Simulation summary

Within RPBE, a Ga dangling bond (backed by three N) near the interface of Al2O3 on Al0.25Ga0.75N(0001) (0.9 Å into the Al0.25Ga0.75N from interface 1, the Ga face, (0001), of Al0.25Ga0.75N against Al2O3, total charge 0, reaction: Ga• + H2O → Ga-OH + H) (remark: one path at one site in one model; the released atom ends up bonded, not free; not checked against measurements) is found to have an energy of the transition state relative to the neutral dangling bond alone and H2O in the gas of 2.30 eV and an energy of the final state relative to the neutral dangling bond alone and H2O in the gas of 1.93 eV. Within rev-vdW-DF2, CH3C(O)2CHC(CH3)O adsorbed on Ir(211) is found to have a shortest bond from adsorbate C to surface Ir of 2.12 Å, a shortest bond from adsorbate O to surface Ir of 1.95 Å, a longest C-C bond length within the adsorbate of 1.54 Å and a longest C-O bond length within the adsorbate of 1.43 Å. C on O's site next to F on O's site in monoclinic HfO2 [P21/c] (charge 0, spin 1/2, on the O site with 4 Hf at a mean 2.20 Å and the O site with 3 Hf at a mean 2.08 Å, about C1 symmetry, nucleus: F with 3 Hf at 2.10 to 2.34 Å, part of the defect, 2.63 Å from the atom with the most spin) was studied in HSE06 (remark: this charge is never the stable one; in a test radical the isotropic part was over 25% off the all-electron value), where its isotropic ¹⁹F hyperfine coupling a equals -7.46 MHz and its axial ¹⁹F hyperfine coupling b (A∥ = a + 2b) equals 5.14 MHz. Within r²SCAN, an O vacancy holding one H in amorphous In-Ga-Zn oxide (In:Ga:Zn = 1:4:1) (charge -1, with H bonded to Ga at 1.57 Å, Zn at 2.23 Å, and 2.60 Å from the nearest O) (remark: a learned potential made the glass; this method's wavenumbers just missed their lab check) is found to have a highest harmonic wavenumber of H of 1848 cm-1 and a Bader charge of H of -0.44 e. double-layer α-In2Se3 with an AcBbA lower layer (4-fold side up) and a BcCaB upper layer (4-fold side down) (under a normal load of 8 GPa, stacking sequence read from the bottom, uppercase = anion) was studied in r2SCAN+rVV10 (remark: not checked against measurements; a layer's own planes slip at some shifts, so it may keep its form only by symmetry; the stacking is a saddle in r2SCAN+rVV10 once the layers' own planes may shear), where its interlayer spacing between the facing atomic planes equals 2.450 Å, its electrostatic potential step (vacuum above minus below) equals 1.5 mV, its interlayer shear mode of rigid layers equals 27.8 cm-1, its interlayer breathing mode of rigid layers equals 46.9 cm-1, its mean electrostatic potential at the upper layer's atoms minus the lower's equals 7.6 mV and its electron transfer from the lower layer to the upper equals 0.76 ×10¹² cm⁻². A Zn atom (neighbours O at 1.88, 1.98 and 2.04 Å; H at 1.60 Å; nearest metal Zn at 2.79 Å; 1.6 Å from the defect) at an O vacancy holding one H (charge 0; as H on metal; the missing O was bonded to 4 Zn; nearest metals Zn at 1.7 Å, Zn at 2.1 Å, Zn at 2.2 Å, Zn at 2.7 Å and Ga at 3.2 Å) in amorphous Ga-Zn oxide (Ga:Zn = 1:5) was studied in LAK on r2SCAN geometries (remark: not checked against measurements; a learned potential made the glass; it may ionize in a larger cell; the isotropic part lacks core polarization; this form is never the stable one in HSE06), where its isotropic ⁶⁷Zn hyperfine coupling equals 68.4 MHz, its principal ⁶⁷Zn hyperfine value (smallest in size) equals 65.3 MHz, its principal ⁶⁷Zn hyperfine value (middle in size) equals 65.5 MHz and its principal ⁶⁷Zn hyperfine value (largest in size) equals 74.4 MHz. Within r²SCAN, the vacancy–H complex (Va_{O}–H_{i}) in ordered Hf0.5Zr0.5O2 [Pc] (chemically ordered alloy, most stable configuration at every charge state) (remark: not checked against measurements) is found to have a lowest principal value of the elastic dipole (positive if it expands the crystal) (charge -3, Fermi level at the valence band top) of -5.4 eV, a middle principal value of the elastic dipole (positive if it expands the crystal) (charge -3, Fermi level at the valence band top) of 8.5 eV and a highest principal value of the elastic dipole (positive if it expands the crystal) (charge -3, Fermi level at the valence band top) of 15.3 eV. single Zn atom on freestanding pristine graphene (where the adatom comes to rest) was studied in r2SCAN+rVV10, where its Bader charge of Zn equals 0.02 e, its Hirshfeld moment of Zn equals 0.00 μB, its net spin moment equals 0 μB and its shortest Zn-C distance equals 3.54 Å. An O atom (neighbours Zn at 1.90 Å (which has 4 O), Zn at 1.93 Å (4 O), In at 2.08 Å (5 O); 2.77 Å from the defect) at an O vacancy holding two H (charge 0; as two H on metals; the missing O was bonded to 1 In and 3 Zn; nearest metals Zn at 1.9 Å, Zn at 2.1 Å, Zn at 2.2 Å, In at 2.3 Å and Zn at 3.0 Å) in amorphous In-Zn oxide (In:Zn = 1:3) was studied in HSE06 ΔSCF on r2SCAN geometries (remark: not checked against measurements; a learned potential made the glass), where its core-level O 1s binding-energy shift (relative to its element's mean in the defect-free film) equals -0.36 eV. Within scalar-relativistic r2SCAN, a pair of neutral Rb and Hf atoms in vacuum (lowest electronic state found, head-on collision, vs. center-of-mass energy) (remark: not checked against measurements) is found to have a distance of closest approach (at 300 eV) of 0.931 Å, a distance of closest approach (at 1000 eV) of 0.685 Å and a distance of closest approach (at 3000 eV) of 0.507 Å. A Mo atom (in ClMoO2; bonded to 2 O and Cl, and to O of the surface) of the adsorbed product of the step O-H* + MoO2Cl2 → O-MoO2Cl* + HCl on dimerized Si(100) (2×1) fully covered by OH/H pairs, one per dimer, with the OH groups in line along one side of the row (θ = 0.85 nm⁻²) was studied in r2SCAN+rVV10 (remark: the product may have lower forms), where its shortest bond length Mo-O equals 1.68 Å, its longest bond length Mo-O equals 1.69 Å, its bond length Mo-Cl equals 2.29 Å, its bond length Mo-O (to the surface) equals 1.86 Å and its height above the adsorbate-free surface's top heavy atom equals 0.9 Å. an M-phase (P21/c) ZrO2 (001) film with 3 layers of metal ions and vacuum on both sides (uncovered surfaces) was studied in one-shot HSE06 on r2SCAN+rVV10 orbitals and geometries (remark: not checked against measurements; it may have no barrier to the lower form; only metastable; the k-mesh can miss a band edge), where its electron affinity (from the bulk band edge, face with the higher vacuum level) equals 3.09 eV and its electron affinity (from the bulk band edge, face with the lower vacuum level) equals 2.86 eV. Si–H bond cleavage in the silicon cluster model Si(SiH3)3-H by OH⁻ in aqueous solution (1 M etchant, 3 more waters treated explicitly, associative channel) was studied in ωB97M-V/SMD//B3LYP-D4 (remark: this method missed its lab check), where its Gibbs energy barrier at 25 °C (largest rise from the reactants or any minimum reached first) equals 76.6 kJ/mol, its log10 of the Eyring rate per bond in s⁻¹ (25 °C, 1 mol/L of etchant) equals -0.6 and its log10 of the second-order Eyring rate constant per bond in L mol⁻¹ s⁻¹ (25 °C, dilute limit) equals -0.6. Within harmonic transition-state theory on r2SCAN+rVV10//rev-vdW-DF2, the reaction Ni(dmap)2* + H* → Ni(dmap)* + Hdmap* on Si-terminated NiSi2(111) (Hdmap: 1-dimethylamino-2-propanol, dmap: 1-dimethylamino-2-propoxide) (remark: the same calculation in rev-vdW-DF2 missed its lab check on barriers; the path may rise further; only an estimate, as no saddle converged) is found to have a log10 of the forward rate constant in s⁻¹ (200 °C, per site at unit coverages) of -3.6, a log10 of the forward rate constant in s⁻¹ (300 °C, per site at unit coverages) of -0.8, a log10 of the forward rate constant in s⁻¹ (400 °C, per site at unit coverages) of 1.2 and a log10 of the backward rate constant in s⁻¹ (300 °C, per site at unit coverages) of -20.9. The reaction O-Sn(NMe2)3* → O-SnH(NMe2)2* + MeN=CH2 (β-hydride elimination; following O-H* + Sn(NMe2)4 → O-Sn(NMe2)3* + HNMe2; the grafted Sn is bonded to one O of the surface) on hydroxylated (101) surface of α-cristobalite SiO2, 4.9 OH nm⁻², all single silanols (1.63 nm² surface cell) was studied in ωB97M-V//r2SCAN+rVV10 (remark: not checked against measurements), where its activation barrier equals 2.44 eV. Within HSE06 (partly with r2SCAN force constants) + T-matrix and Boltzmann transport, zinc vacancies in ZnInGaO4 [R3m] (modeled as ordered, 1 x 10^20 defects per cm^3 of charge -2, ignoring phonon scattering by free carriers, mean over all directions) (remark: the same calculation in r2SCAN missed its lab check on dopants that give free carriers; the defect's scattering is probably a little low; the real, disordered material conducts heat much less well; a lower structure may have been missed; this charge state may not be the stable one) is found to have a lattice thermal conductivity at 300 K (free paths limited by boundaries to 20 nm) of 4.78 W/(m K), a lattice thermal conductivity at 300 K (free paths limited by boundaries to 100 nm) of 7.79 W/(m K) and a lattice thermal conductivity at 300 K (free paths limited by boundaries to 1000 nm) of 12.9 W/(m K).